Compound & Case & Method & Remark & Reaction energy of the ligand's uptake [eV] \\
\hline
fluorinated monoclinic HfO2(-111), with 18.3 F per nm² & reaction Hf* + CO(g) → Hf(CO)* at a top Hf atom (originally bonded to 6 F; already out on the surface, 6.3 Å from its lattice site), in a rebuilt form of the surface, 1.31 nm² cell & rev-vdW-DF2//r²SCAN+rVV10 & not checked against measurements; a state may be metastable; the surface has many rebuilt forms, and lower ones may exist; the surface is metastable, as it has a lower form & -0.43 \\